Q: What does r2SCAN meta-GGA give for AuSn₈Sb (No. 21) (-0.8% biaxial strain in the (001) plane)?
A: The longest Au bond length in the first coordination shell is 2.932 Å and the out-of-plane strain normal to (001) is 0.998 %.

Q: What does DFT-LDA give for AuAg₂In₃ (No. 38) (+1% uniaxial strain along [100])?
A: The longest Au bond length in the first coordination shell is 3.262 Å and the mean transverse normal strain is -0.469 %.

Task: estimate the GGA-PBE result for Au₂P₃ (No. 12) (at 4.5 GPa).
Answer: longest Au bond length in the first coordination shell 2.336 Å and volume strain ε_V -4.933 %

Task: estimate the GGA-PBEsol result for AuAg₂Sn₃ (No. 42).
Answer: longest Au bond length in the first coordination shell 2.914 Å

Q: What does GGA-PBEsol give for AgAuO (Cmme)?
A: The longest Au bond length in the first coordination shell is 1.996 Å.

Task: estimate the GGA-PBEsol result for NiAuSn₈ (No. 21) (+3% biaxial strain in the (001) plane).
Answer: longest Au bond length in the first coordination shell 2.927 Å and out-of-plane strain normal to (001) -2.240 %

Q: What does GGA-PBE give for Na₄Au₂SbAs (No. 38) (-1.5% biaxial strain in the (100) plane)?
A: The longest Au bond length in the first coordination shell is 3.054 Å and the out-of-plane strain normal to (100) is 1.330 %.

Q: What does r2SCAN meta-GGA give for Au3CuSn4 (C2/m) (+2% biaxial strain in the (001) plane)?
A: The longest Au bond length in the first coordination shell is 2.994 Å and the out-of-plane strain normal to (001) is -2.201 %.

Q: What does GGA-PBE give for AuCuSn2 (Imm2) (-3% biaxial strain in the (100) plane)?
A: The longest Au bond length in the first coordination shell is 2.930 Å and the out-of-plane strain normal to (100) is 3.348 %.

Task: estimate the GGA-PBEsol result for AuAg₂Sn (No. 25) (+1.6% biaxial strain in the (010) plane).
Answer: longest Au bond length in the first coordination shell 3.114 Å and out-of-plane strain normal to (010) -1.734 %

Q: What does r2SCAN meta-GGA give for CoNiAu₂Sn₄ (No. 10) (+3% biaxial strain in the (100) plane)?
A: The longest Au bond length in the first coordination shell is 2.912 Å and the out-of-plane strain normal to (100) is -1.906 %.

Task: estimate the GGA-PBEsol result for AuBiNb₂O₆ (No. 25) (-1.5% biaxial strain in the (100) plane).
Answer: longest Au bond length in the first coordination shell 3.164 Å and out-of-plane strain normal to (100) 1.076 %

Task: estimate the GGA-PBE result for Li₂Au₃Cl₆ (No. 12) (at 3 GPa).
Answer: longest Au bond length in the first coordination shell 2.489 Å and volume strain ε_V -15.46 %

Task: estimate the GGA-PBEsol result for AuAgGa₄ (No. 31) (+0.8% biaxial strain in the (010) plane).
Answer: longest Au bond length in the first coordination shell 2.925 Å and out-of-plane strain normal to (010) -0.774 %

Task: estimate the GGA-PBE result for AuCuSn8 (C222).
Answer: longest Au bond length in the first coordination shell 2.948 Å

Q: What does r2SCAN meta-GGA give for ThAu (No. 63) (-1.5% biaxial strain in the (001) plane)?
A: The longest Au bond length in the first coordination shell is 3.234 Å and the out-of-plane strain normal to (001) is 1.842 %.

Q: What does GGA-PBEsol give for LaAu (Cmcm) (at 1 GPa)?
A: The longest Au bond length in the first coordination shell is 3.186 Å and the volume strain ε_V is -1.302 %.

Q: What does GGA-PBEsol give for AuBiTe₂O₈ (No. 3) (at 8 GPa)?
A: The longest Au bond length in the first coordination shell is 2.226 Å and the volume strain ε_V is -13.77 %.

Task: estimate the GGA-PBEsol result for Au2O3 (Fdd2) (+1.6% uniaxial strain along [001]).
Answer: longest Au bond length in the first coordination shell 2.063 Å and mean transverse normal strain -0.425 %

Task: estimate the GGA-PBEsol result for PdAuSn₈ (No. 21) (+1.6% uniaxial strain along [010]).
Answer: longest Au bond length in the first coordination shell 2.889 Å and mean transverse normal strain -0.532 %

Task: estimate the GGA-PBE result for Au₆In₄SnBi (No. 12) (-2.4% biaxial strain in the (010) plane).
Answer: longest Au bond length in the first coordination shell 3.156 Å and out-of-plane strain normal to (010) 2.996 %

Task: estimate the GGA-PBE result for AuAg₃In₃Ga (No. 38) (-2% biaxial strain in the (010) plane).
Answer: longest Au bond length in the first coordination shell 3.244 Å and out-of-plane strain normal to (010) 3.442 %

Q: What does GGA-PBE give for AuIn₄ (No. 68) (+1.5% biaxial strain in the (001) plane)?
A: The longest Au bond length in the first coordination shell is 2.924 Å and the out-of-plane strain normal to (001) is -1.674 %.

Task: estimate the rev-vdW-DF2 result for AuBiH₄ (No. 65).
Answer: longest Au bond length in the first coordination shell 1.937 Å

Task: estimate the r2SCAN meta-GGA result for AuTe₂I (No. 51) (+1% uniaxial strain along [001]).
Answer: longest Au bond length in the first coordination shell 2.714 Å and mean transverse normal strain -0.359 %

Q: What does GGA-PBE give for PtAuSn8 (C222) (+1.2% biaxial strain in the (010) plane)?
A: The longest Au bond length in the first coordination shell is 2.946 Å and the out-of-plane strain normal to (010) is -0.853 %.

Task: estimate the GGA-PBE result for AuCuSnBi (No. 10) (+1.6% uniaxial strain along [010]).
Answer: longest Au bond length in the first coordination shell 2.970 Å

Task: estimate the GGA-PBE result for LiAuS (No. 70) (+2% biaxial strain in the (100) plane).
Answer: longest Au bond length in the first coordination shell 2.336 Å and out-of-plane strain normal to (100) -2.050 %

Q: What does GGA-PBEsol give for AuZnP3 (C2/m) (+3% uniaxial strain along [100])?
A: The longest Au bond length in the first coordination shell is 2.328 Å and the mean transverse normal strain is -0.727 %.

Q: What does GGA-PBEsol give for Au3Cu5Sn8 (Pm) (+3% uniaxial strain along [001])?
A: The longest Au bond length in the first coordination shell is 2.905 Å and the mean transverse normal strain is -0.782 %.

Q: What does GGA-PBEsol give for AgAuTe (Cmcm) (-1.5% uniaxial strain along [001])?
A: The longest Au bond length in the first coordination shell is 2.941 Å and the mean transverse normal strain is 0.225 %.

Q: What does GGA-PBE give for Ni2AuIn3 (Cmmm)?
A: The longest Au bond length in the first coordination shell is 2.876 Å.